molybdenum disulfide (MoS2), Mo PKA, 2H polytype, 6 S bonds, 150-atom cell, 0 K, lattice relaxed with r2SCAN+rVV10, recoil direction [-1 0.73 0.27 -0.02], 55° from a bond, straight path passing 0.8 Å from the Mo atom 3.1 Å ahead, single trajectory, initial kinetic energy 42.8 eV
functional: r2SCAN molecular dynamics
potential energy over the perfect crystal's (at 69.3 fs): 29.50 eV
potential energy over the perfect crystal's (at 102.54 fs): 32.03 eV
potential energy over the perfect crystal's (at 150.75 fs): 27.58 eV
potential energy over the perfect crystal's (at 226.68 fs): 27.30 eV
potential energy over the perfect crystal's (at 341.88 fs): 27.05 eV
potential energy over the perfect crystal's (at 509.46 fs): 24.58 eV

silicon carbide (SiC) (space group P6_3mc), Si PKA, 4H, one of the inequivalent sites, 4 bonds to C, 192-atom cell, T = 0 K, recoil ~3° off [000-1], 68° off the vector to a bonded neighbor, impact parameter b = 0.2 Å for C lying 3.1 Å ahead, E_PKA = 42.8 eV, single run
functional: HSE06 on r2SCAN geometries
remark: not checked against measurements
potential energy over the perfect crystal's (at the trajectory's highest frame): 31.26 eV

boron nitride (BN) (space group F-43m), B PKA, 51.4 eV PKA bonded to 4 N, 184-atom supercell, 0 K, recoil along [1 1 0.17], 28° from the direction to a bonded neighbor, impact parameter 0.3 Å relative to the B atom 2.5 Å ahead, single trajectory
functional: r2SCAN meta-GGA
remark: not checked against measurements
potential energy over the perfect crystal's (at the trajectory's highest frame): 40.40 eV

InGaAs2, As PKA, single 11.9 eV PKA trajectory in CuAu-ordered zinc blende, 144-atom cell, T = 0 K, struck atom bonded to 2 Ga and 2 In, kick [0.53 -1 -0.79] at 57° from the nearest bond, line passing 1.5 Å from the In atom 4.7 Å ahead
functional: RPBE on r2SCAN geometries
remark: not checked against measurements
potential energy over the perfect crystal's (at the trajectory's highest frame): 8.68 eV

SiO2, recoiling O atom, α-quartz structure, bonded to 2 Si, 180-atom cell at 0 K, kicked about 3° off [10-10], 28° from pointing at a bonded neighbour, on a line that passes 0.8 Å from the Si atom 1.4 Å ahead, one trajectory after a recoil of 35.7 eV
functional: r2SCAN molecular dynamics
potential energy over the perfect crystal's (at 313.4 fs): 12.81 eV

gallium antimonide (GaSb) (space group F-43m), Ga PKA, 7.57 eV PKA bonded to 4 Sb, 144-atom supercell, 0 K, recoil along [-1 1 0.2], 43° from the direction to a bonded neighbor, impact parameter 0.6 Å relative to the Ga atom 4.3 Å ahead, single trajectory
functional: r2SCAN meta-GGA
remark: not checked against measurements
potential energy over the perfect crystal's (at the trajectory's highest frame): 6.78 eV

aluminum antimonide (AlSb) (space group F-43m), Al PKA, E_PKA = 18.8 eV, one run, T = 0 K, 144 atoms, CN = 4 (Sb), initial velocity along [-1 -0.72 0.65], 11° off the PKA→bonded neighbor vector, impact parameter b = 0.5 Å to Sb 2.6 Å ahead
functional: r2SCAN meta-GGA
remark: not checked against measurements
potential energy over the perfect crystal's (at the trajectory's highest frame): 14.72 eV

disilicon dinitride oxide (Si2N2O), O PKA, sinoite-type, a > b > c, coordinated by 2 Si, 200-atom cell, T = 0 K, initial velocity along [-0.18 0.26 1], 61° from a bond vector toward a neighbor, aimed to miss the N atom 2.5 Å ahead by 1.3 Å, one run at a recoil energy of 18.8 eV
functional: PBEsol on r2SCAN geometries
remark: not checked against measurements
potential energy over the perfect crystal's (at the trajectory's highest frame): 14.09 eV